{"compound": "LaIrAl2", "space_group": "R3m", "system": "In substituting for Al (site 2 of 2), 1 in 16", "method": "MACE-MPA-0 (machine-learned potential)", "energy of substitution [eV]": 0.48}
{"compound": "MnMgF4(0 0 1) slab", "space_group": "C2/c, no. 15", "system": "7.3 Å film", "method": "HSE06 hybrid DFT", "EA [eV]": 2.61}